Q: What does PET-MAD-S 1.6 (machine-learned potential) give for ScGaN2 in Cm?
A: The cell volume per atom is 12.5 Å3/atom.

Task: estimate the PET-OMat-S (machine-learned potential) result for LaPd₂Pt₃ intermetallic in Cmmm, #65.
Answer: modulus of rigidity (Hill average) 56.65 GPa, Young's modulus E in the Hill approximation 151.0 GPa, highest zone-center phonon frequency of the computed cell 244.2 cm^-1, enthalpy of mixing ΔH_mix from the P6/mmm end members LaPd₅ and LaPt₅ 15.49 meV/atom, isotropic Poisson ratio (VRH) 0.332 and longitudinal acoustic velocity (polycrystalline average) 4.056 km/s

Q: What does PBEsol give for Pd₄Te₇Se in R3, #146?
A: The formation energy from the elements is -0.32 eV atom⁻¹.

Q: What does PET-OMat-S (machine-learned potential) give for a nanosheet of ZrTiSeSO₄ (remark: doubtful: the cell and its end members may not have kept one structure)?
A: The enthalpy of mixing from the two-dimensional end members ZrTiSeS₅ and ZrTiSeO₅ of the same structure type is -93.47 meV/atom.

Q: What does PBEsol give for a (0 1 0) slab of tin magnesium oxide (SnMgO₂) in P2₁/m, #11 (3.5 Å thick)?
A: The electron affinity χ is 3.02 eV.

Task: estimate the LDA result for Al substituting for Sn (site 1 of 2) in SnSi2Ge3 in P3m1 (1 in 8) (remark: doubtful).
Answer: total magnetization of the cell 0.006 μ_B and maximum local spin moment 0.000 μ_B

Task: estimate the r2SCAN result for a thin (001)-oriented layer of iron molybdenum silicide (FeMoSi₂) (thickness ≈ 9 Å, indices referred to the ordered cell, Ta substituted for the outermost Mo).
Answer: net magnetization 0.57 Bohr magnetons per atom

Task: estimate the PBEsol result for a thin (110)-oriented layer of Sn (~10 Å thick) (remark: doubtful).
Answer: D(E) averaged from about 0.2 eV below to about 0.2 eV above E_F 0.619 states/eV per atom